DFT results

[optB88-vdW//rev-vdW-DF2] the reaction SiCl2F* → SiCl2* + F* on Si-terminated tetragonal MoSi2(112) (remark: the same calculation in rev-vdW-DF2 missed its lab check; the saddle has no imaginary mode on a rigid slab): activation barrier from the adsorbed reactant = 0.51 eV
[optB88-vdW//rev-vdW-DF2] elementary step CH2OH* + * → CH2* + OH* on Al-terminated Al3Ta(110) (remark: the same calculation in rev-vdW-DF2 missed its lab check): activation barrier from the adsorbed reactant = 0.66 eV
[rev-vdW-DF2] breakdown of CH2C(C)CHC already adsorbed on ruthenium (0001) into CH2CCHC* and adsorbed C (remark: this method missed its lab check): activation barrier from the adsorbed reactant = 1.48 eV
[r2SCAN+rVV10//rev-vdW-DF2] dissociation of SiIOC(CH3)(CHC(CH3)(O))* into acac* and SiI* on Si-terminated RhSi(011) (MnP structure, b < a < c setting), acac: acetylacetonate (remark: the same calculation in rev-vdW-DF2 missed its lab check): activation barrier from the adsorbed reactant = 1.59 eV
[optB88-vdW//rev-vdW-DF2] the reaction SiH3SiH2SiH2* → SiH2SiH2* + SiH3* on Co/Si-terminated CoSi(100) (remark: the same calculation in rev-vdW-DF2 missed its lab check; an adsorbate has partly split): activation barrier from the adsorbed reactant = 0.40 eV
[RPBE//rev-vdW-DF2] the reaction SiN(CH3)2* → N(CH3)2* + Si* on Si-terminated TiSi(210) (axes b < c < a): activation barrier from the adsorbed reactant = 0.79 eV
[optB88-vdW//rev-vdW-DF2] reaction Al(EtCp)(CH3)2* → Al(CH3)2* + (EtCp)* on Al/Ir-terminated IrAl(110) (remark: the same calculation in rev-vdW-DF2 missed its lab check): activation barrier from the adsorbed reactant = 0.47 eV, energy of the transition state relative to the gas-phase reactant = -2.39 eV
[RPBE//rev-vdW-DF2] dissociation of adsorbed HCN into adsorbed CN and an adsorbed H atom on Si-terminated PtSi(011) (axes b < a < c) (remark: the saddle is mainly another motion than the bond's breaking): activation barrier from the adsorbed reactant = 0.80 eV, energy of the transition state relative to the gas-phase reactant = 0.04 eV
[RPBE//rev-vdW-DF2] CH3CH* → CH3C* + H* on the Al-terminated RuAl(100) surface: activation barrier from the adsorbed reactant = 1.69 eV
[r2SCAN+rVV10//rev-vdW-DF2] elementary step SiBr3* + * → SiBr2* + Br* on Mo(321) (remark: the same calculation in rev-vdW-DF2 missed its lab check; a reactant or product has no intact minimum; further bonds break past the saddle): activation barrier from the adsorbed reactant = 0.12 eV
[RPBE//rev-vdW-DF2] elementary step Si3H8* → SiH3SiH2* + SiH3* on NiSi(111) with mixed Ni/Si termination (remark: the reactant is unbound in this method, so this means little): activation barrier from the adsorbed reactant = 0.87 eV
[rev-vdW-DF2] Al(CH3)Cl* -> Al(CH3)* + Cl* on γ-TiAl(110) with Al termination (remark: this method missed its lab check): activation barrier from the adsorbed reactant = 0.15 eV
[r2SCAN+rVV10//rev-vdW-DF2] reaction Ir(C2H4)2(Cp)* → Ir(cyclo[CCHCHCHCH])(C2H4)2* + H* on Ir(211) precovered with 5.5 H per nm², A = 1.82 nm² (remark: the same calculation in rev-vdW-DF2 missed its lab check on clean surfaces' barriers): activation barrier from the adsorbed reactant = 0.91 eV, energy of the transition state relative to the gas-phase reactant = -2.39 eV
[r2SCAN+rVV10//rev-vdW-DF2] the reaction WOCl* → WO* + Cl* on W(110) (remark: the same calculation in rev-vdW-DF2 missed its lab check): activation barrier from the adsorbed reactant = 0.79 eV
[rev-vdW-DF2] bond-breaking step that turns adsorbed Ti(C6H6)(NH3) into adsorbed Ti(C6H6)(NH2) plus hydrogen adatom on N/Ti-terminated TiN(100) (remark: this method missed its lab check): activation barrier from the adsorbed reactant = 0.38 eV
[RPBE//rev-vdW-DF2] reaction Rh(cyclo[CH2CH2CHCHCH2CHCHCH])(Cp)* → Rh(Cp)* + cyclo[CH2CH2CHCHCH2CHCHCH]* on Rh(111) (remark: a bond is so stretched that an adsorbate may be little more than its pieces; close to its periodic image, so may depend on the cell's size; DFT didn't follow the whole path; the saddle is mainly another motion than the bond's breaking): activation barrier from the adsorbed reactant = 1.30 eV
[optB88-vdW//rev-vdW-DF2] reaction HF* → F* + H* on Mo/N-terminated β-Mo2N(001) (remark: the same calculation in rev-vdW-DF2 missed its lab check): activation barrier from the adsorbed reactant = 0.07 eV, energy of the transition state relative to the gas-phase reactant = -0.42 eV
[rev-vdW-DF2] SiH3SiH2SiH2* → SiH3SiH2* + SiH2* step on ruthenium/silicon-terminated CsCl-type RuSi(110) (remark: this method missed its lab check; an adsorbate has partly split; the barrier may be too low, as DFT didn't follow the whole path): activation barrier from the adsorbed reactant = 0.81 eV
[r2SCAN+rVV10//rev-vdW-DF2] cyclo[CH2CH2CH2CH2CH2CH2CH2CH]* → cyclo[CH2CH2CH2CH2CH2CH2CHCH]* + H* on Al-terminated θ-CuAl2(001) (remark: the same calculation in rev-vdW-DF2 missed its lab check): activation barrier from the adsorbed reactant = 1.12 eV
[RPBE//rev-vdW-DF2] the reaction CH3* → CH2* + H* on Si-terminated NbSi2(10-12) (remark: the barrier may be too low, as DFT didn't follow the whole path): activation barrier from the adsorbed reactant = 0.93 eV
[rev-vdW-DF2] reaction Al(N(CH3)2)2(Cp)* → Al(N(CH3)2)(Cp)* + N(CH3)2* on Al-terminated Al3Ti(110) (remark: this method missed its lab check): activation barrier from the adsorbed reactant = 0.43 eV, energy of the transition state relative to the gas-phase reactant = -2.30 eV
[r2SCAN+rVV10//rev-vdW-DF2] bond-breaking step that turns adsorbed NH2 into adsorbed NH plus hydrogen adatom on Hf/N-terminated HfN(100) (remark: the same calculation in rev-vdW-DF2 missed its lab check; the program warned about an electronic state): activation barrier from the adsorbed reactant = 1.88 eV
[optB88-vdW//rev-vdW-DF2] reaction TiCpCl2* → TiCl2* + (Cp)* on Si-terminated C54-TiSi2(111) (remark: the same calculation in rev-vdW-DF2 missed its lab check; the saddle is mainly another motion than the bond's breaking): activation barrier from the adsorbed reactant = 1.02 eV
[rev-vdW-DF2] Ni(CH3N(CH2)CH2CH2N(CH3)CH3)Cl2* → NiCl2* + CH3N(CH2)CH2CH2N(CH3)CH3* on the Al/Ni-terminated NiAl(110) surface (remark: this method missed its lab check; the barrier may be far too high, as the path may not begin at the reactant's lowest pose): activation barrier from the adsorbed reactant = 0.69 eV
[rev-vdW-DF2] elementary step *AlH2(acac) → *AlH2 + *acac on the Al/Rh termination of RhAl(110), acac: acetylacetonate (remark: this method missed its lab check; the barrier may be too low, as DFT didn't follow the whole path): activation barrier from the adsorbed reactant = 3.66 eV, energy of the transition state relative to the gas-phase reactant = 0.46 eV
[RPBE//rev-vdW-DF2] reaction H2* → 2 H* on Ni-terminated δ-Ni2Si(100) (axes b < a < c): activation barrier from the adsorbed reactant = 0.48 eV, energy of the transition state relative to the gas-phase reactant = 0.10 eV
[optB88-vdW//rev-vdW-DF2] the reaction CCCHO* → CHCC* + O* on Cu(111) (remark: the same calculation in rev-vdW-DF2 missed its lab check): activation barrier from the adsorbed reactant = 1.61 eV
[RPBE//rev-vdW-DF2] surface reaction CH3CH2CH3(ads) → CH3CH2CH2(ads) + H(ads) on ScSi(010) with mixed Sc/Si termination (c < a < b) (remark: the program warned about an electronic state; the reactant is unbound in this method, so this means little): activation barrier from the adsorbed reactant = 1.37 eV
[r2SCAN+rVV10//rev-vdW-DF2] elementary step NiO(CH2CHCH2)* + * → Ni(CH2CHCH2)* + O* on Ni(111) (remark: the same calculation in rev-vdW-DF2 missed its lab check; the saddle has no imaginary mode on a rigid slab): activation barrier from the adsorbed reactant = 0.52 eV
[optB88-vdW//rev-vdW-DF2] bond-breaking step that turns adsorbed AlBrCl3 into adsorbed AlCl3 plus bromine adatom on Al/Sc-terminated Al3Sc(111) (remark: the same calculation in rev-vdW-DF2 missed its lab check): activation barrier from the adsorbed reactant = 0.24 eV
[rev-vdW-DF2] CHNH* → CH* + NH* on the N-terminated ε-TaN(10-11) surface (remark: this method missed its lab check): activation barrier from the adsorbed reactant = 1.69 eV
[optB88-vdW//rev-vdW-DF2] decomposition of adsorbed CH3N(C)CHC to adsorbed CH3NC and adsorbed CHC on the Co(0001) surface (remark: the same calculation in rev-vdW-DF2 missed its lab check): activation barrier from the adsorbed reactant = 1.16 eV